Calculated properties

DFT (LDA) run on Al₃Ga₅P₂As₆ (No. 6), neutral P monovacancy (V_P) (next to 2 Al and 2 Ga), 32-atom simulation cell, with respect to the elemental phases (remark: doubtful: it includes the strain energy of another functional's geometry) finished: defect formation energy = 3.48 eV
DFT (PBEsol) run on CaRuPtSi2 (I-4m2), neutral Ca-on-Pt antisite, 25-atom cell, from the pure elements finished: defect formation energy = 4.64 eV
DFT (r2SCAN) run on SnSi₁₁ (No. 21), neutral antisite Sn on the Si sublattice (Sn_Si) (site 5 of 5), Sn-rich environment, 24 atoms per supercell finished: defect formation energy = 0.75 eV
LAK run on Bi₂Hf₄AsP (No. 164), neutral Hf monovacancy (V_Hf) (next to 3 P), 32-atom simulation cell, with respect to the elemental phases (remark: doubtful: it includes the strain energy of another functional's geometry) finished: defect formation energy = 1.82 eV
DFT (PBEsol) run on Ba₂CN₂I₂ (No. 12), neutral antisite I on the C sublattice (I_C), 28-atom simulation cell, with respect to the elemental phases finished: defect formation energy = 5.16 eV
hybrid DFT (HSE06) run on AgCuNiSn (P21/m), neutral Sn vacancy, 32-atom cell, from the pure elements (remark: doubtful: it includes the strain energy of another functional's geometry) finished: defect formation energy = 1.32 eV
DFT (PBEsol) run on PdPt₆Mo (No. 123), neutral antisite Pd on the Mo sublattice (Pd_Mo), 32-atom simulation cell, with respect to the elemental phases (remark: doubtful) finished: defect formation energy = 1.00 eV
DFT (LDA) run on Ni₃Cu₂Ge₂ (No. 166), neutral C interstitial (Cᵢ), 28-atom simulation cell, with respect to the elemental phases (remark: doubtful: it includes the strain energy of another functional's geometry) finished: defect formation energy = 2.40 eV
DFT (PBEsol) run on Pd6InSb (P-6m2), neutral Sb-on-Pd antisite (site 2 of 2), 24-atom cell, from the pure elements finished: defect formation energy = 0.65 eV
hybrid DFT (HSE06) run on GaIn₃N₂As₂ (No. 8), neutral In monovacancy (V_In) (next to 1 N), 48-atom simulation cell, with respect to the elemental phases (remark: doubtful: it includes the strain energy of another functional's geometry) finished: defect formation energy = 2.91 eV
DFT (r2SCAN) run on La3Ga3Al (P-1), neutral La vacancy (next to 7 Ga and 4 La), 28-atom cell, from the pure elements finished: defect formation energy = 2.71 eV
WC run on Ga₃As₂Sb (No. 146), neutral Ga monovacancy (V_Ga) (site 1 of 4), 24-atom simulation cell, with respect to the elemental phases finished: defect formation energy = 2.06 eV
PET-MAD-S 1.6 (machine-learned potential) run on NbZr₂HfN₄ (No. 119), neutral Hf monovacancy (V_Hf), 32-atom simulation cell, with respect to the elemental phases finished: defect formation energy = 2.09 eV
DFT (PBEsol) run on CuAg₇ (No. 65), neutral Cu monovacancy (V_Cu), Ag-rich environment, 32 atoms per supercell finished: defect formation energy = 0.94 eV
r²SCAN+D3(BJ)-ATM run on Mo₅Nb₃CN₇ (No. 6), neutral antisite C on the N sublattice (C_N) (site 3 of 7), 32-atom simulation cell, with respect to the elemental phases (remark: doubtful: it includes the strain energy of another functional's geometry) finished: defect formation energy = 1.00 eV
DFT (r2SCAN) run on IrCa₂Sr (No. 63), neutral antisite Sr on the Ca sublattice (Sr_Ca), 24-atom simulation cell, with respect to the elemental phases finished: defect formation energy = 0.28 eV
HSE06+D3(BJ) run on Sn₃TiS₅Se₃ (No. 1), neutral Se monovacancy (V_Se) (site 1 of 3), 24-atom simulation cell, with respect to the elemental phases (remark: doubtful: it includes the strain energy of another functional's geometry) finished: defect formation energy = 1.66 eV
DFT (r2SCAN) run on In₆ScCa (No. 123), neutral Sc monovacancy (V_Sc), 32-atom simulation cell, with respect to the elemental phases finished: defect formation energy = 1.65 eV
DFT (r2SCAN) run on Ni₉PtMn₂ (No. 65), neutral C interstitial (Cᵢ), 24-atom simulation cell, with respect to the elemental phases (remark: doubtful: it includes the strain energy of another functional's geometry) finished: defect formation energy = 0.97 eV
DFT (PBEsol) run on Sn₂Au₃Yb₂ (No. 12), neutral Yb monovacancy (V_Yb) (next to 7 Au, 6 Sn and 1 Yb), 42-atom simulation cell, with respect to the elemental phases finished: defect formation energy = 2.64 eV
DFT (LDA) run on Al₃Ga₃As₄Sb₂ (No. 156), neutral antisite Ga on the Al sublattice (Ga_Al) (site 3 of 3), 48-atom simulation cell, with respect to the elemental phases (remark: doubtful: it includes the strain energy of another functional's geometry) finished: defect formation energy = 0.06 eV
r²SCAN+SOC run on SnAl₂Ag₉ (No. 123), neutral C interstitial (Cᵢ), 24-atom simulation cell, with respect to the elemental phases (remark: doubtful: it includes the strain energy of another functional's geometry) finished: defect formation energy = 2.79 eV
DFT (r2SCAN) run on CuAg₈ (No. 164), neutral antisite Cu on the Ag sublattice (Cu_Ag) (site 4 of 4), Ag-rich environment, 36 atoms per supercell finished: defect formation energy = 0.06 eV
DFT (LDA) run on Pt₃TeSSe₄ (No. 143), neutral antisite Te on the Se sublattice (Te_Se) (site 2 of 2), 27-atom simulation cell, with respect to the elemental phases (remark: doubtful: it includes the strain energy of another functional's geometry) finished: defect formation energy = 0.04 eV
MACE-MPA-0 (machine-learned potential) run on Al₄Ca₅ (No. 12), neutral Al monovacancy (V_Al) (next to 2 Al), Al-rich environment, 36 atoms per supercell finished: defect formation energy = 0.89 eV
SevenNet-0 (machine-learned potential) run on Ag₄YMg₈ (No. 12), neutral Ag monovacancy (V_Ag), 26-atom simulation cell, with respect to the elemental phases finished: defect formation energy = 1.04 eV
hybrid DFT (HSE06) run on Mg3Y2Si3N8 (Pm), neutral N vacancy (site 4 of 6), 32-atom cell, from the pure elements (remark: doubtful: it includes the strain energy of another functional's geometry) finished: defect formation energy = 3.40 eV
hybrid DFT (HSE06) run on CoAlSi (F-43m), neutral Co-on-Al antisite, 24-atom cell, from the pure elements (remark: doubtful: it includes the strain energy of another functional's geometry) finished: defect formation energy = 1.36 eV
SevenNet-l3i5 (machine-learned potential) run on Sn₂Zr₃Sc (No. 115), neutral Sn monovacancy (V_Sn), 24-atom simulation cell, with respect to the elemental phases finished: defect formation energy = 3.37 eV
DFT (r2SCAN) run on Pt₂Co₇Fe₅ (No. 12), neutral antisite Fe on the Co sublattice (Fe_Co) (next to 6 Co, 7 Fe and 1 Pt), 28-atom simulation cell, with respect to the elemental phases finished: defect formation energy = 0.25 eV
SevenNet-0+D3(BJ) (machine-learned potential) run on ordered Cd₀.₅Zn₀.₅S (No. 25), neutral antisite Zn on the Cd sublattice (Zn_Cd) (site 2 of 2), 24-atom simulation cell, with respect to the elemental phases finished: defect formation energy = -0.37 eV
hybrid DFT (HSE06) run on Sn₄ZnRu (No. 140), neutral antisite Ru on the Zn sublattice (Ru_Zn), 24-atom simulation cell, with respect to the elemental phases (remark: doubtful: it includes the strain energy of another functional's geometry) finished: defect formation energy = 0.25 eV